Simulation summary

According to DD-PBE0 on HSE06 geometries, Sn on Ga's site next to interstitial H in wurtzite GaN [P63mc] (charge +1, spin 1/2, about Cs symmetry, nucleus: N with 3 Ga at 1.95 to 1.96 Å and 1 Sn at 2.07 Å, 2.07 Å from the atom with the most spin, mean of 2 alike) (remark: this charge is never the stable one) has an isotropic ¹⁴N hfcc of 27.2 MHz, a ¹⁴N dipolar HFCC A$_{dip}$ (A∥ = A$_{iso}$ + 2A_dip) of 5.10 MHz, a ¹⁴N nuclear quadrupole coupling constant of 0.61 MHz and a local spin population from Voronoi analysis of 0.099 electrons.

At the PBEsol on HSE06 geometries level, the complex formed by an Y-for-Al substitution and a C-for-N substitution in wurtzite aluminum nitride (charge 0, spin 1/2, about C3v symmetry, nucleus: N with 4 Al at 1.88 to 1.90 Å, 2.88 Å from the atom with the most spin, mean of 3 alike) shows an isotropic ¹⁴N hfcc of 5.91 MHz, a ¹⁴N dipolar HFCC A$_{dip}$ (A∥ = A$_{iso}$ + 2A_dip) of 2.90 MHz, a ¹⁴N nuclear quadrupole coupling constant of 0.11 MHz and a local spin population from Voronoi analysis of 0.055 electrons.

According to HSE06, a Be-for-B substitution in h-boron nitride [P6$_3$/mmc, hexagonal] (at the measured lattice, charge 0, spin 1/2, about C2v symmetry, nucleus: N with 3 B at 1.44 to 1.45 Å, 4.24 Å from the atom with the most spin) has an isotropic ¹⁴N hfcc of 1.90 MHz, a ¹⁴N dipolar HFCC A$_{dip}$ (A∥ = A$_{iso}$ + 2A_dip) of 2.32 MHz, a ¹⁴N nuclear quadrupole coupling constant of 0.28 MHz, a η of 0.67, a local spin population from Voronoi analysis of 0.043 electrons and an atomic s spin population ρ$_s$ (PAW sphere) of 0.001 electrons.